HSE06 gives He_i diffusion in cubic calcium fluoride (path: the lowest for long-range travel, charge 0) (remark: not checked against measurements) a lowest principal value of the saddle's elastic dipole less the ground state's orientation average (positive if it expands the crystal) of 2.8 eV, a middle principal value of the saddle's elastic dipole less the ground state's orientation average (positive if it expands the crystal) of 3.1 eV and a highest principal value of the saddle's elastic dipole less the ground state's orientation average (positive if it expands the crystal) of 5.7 eV. HSE06 predicts that Cl incorporated on the C sublattice complexed with B incorporated on the C sublattice in 4H-silicon carbide in No. 186 (4H polytype, charge -1, spin 1/2, on the hexagonal site of C and the quasi-cubic site of C, about C1 symmetry, nucleus: Si with 4 C at 1.89 to 1.90 Å and 1 Si at 2.65 Å, 2.65 Å from the atom with the most spin) (remark: the isotropic part lacks core polarization) has a principal ²⁹Si hyperfine value (smallest in size) of -22.4 MHz, a principal ²⁹Si hyperfine value (middle in size) of -22.6 MHz and a principal ²⁹Si hyperfine value (largest in size) of -25.9 MHz. optB88-vdW//rev-vdW-DF2 predicts that the reaction Ru(acac)2(CO)2(g) + 6 AlH3(N(CH3)3)(g) → RuAl6(s) + 6 N(CH3)3(g) + 2 CH3CHCH2(g) + 6 CO(g) + 10 H2(g) (acac: acetylacetonate) (remark: this method missed its lab check, putting depositions too far uphill) has an electronic reaction energy of 6.63 eV, a reaction free energy with each gas at 1 bar (200 °C) of -5.52 eV, a reaction free energy with each gas at 1 bar (300 °C) of -7.81 eV and a reaction free energy with each gas at 1 bar (400 °C) of -10.10 eV. r²SCAN predicts that the F-43m phase of ZnTe with In-for-Zn substitution at 6.25% of the Zn positions (doping level 1.1×10²¹ cm⁻³) (ordered neutral dopants, r2SCAN+rVV10 lattice parameters of the pristine host, spin-orbit coupling neglected) (remark: not checked against measurements; its carriers are neither clearly free nor bound) has a computed mean energy of the majority-spin impurity band in the gap (above the valence band edge) of 1.75 eV, a computed bottom of the majority-spin impurity band in the gap (above the valence band edge) of 1.41 eV, a computed top of the majority-spin impurity band in the gap (above the valence band edge) of 1.84 eV, a filling of the majority-spin impurity band in the gap of 95 %, a share on In of the majority-spin impurity band in the gap of 35 % and a share on In's neighbors of the majority-spin impurity band in the gap of 47 %.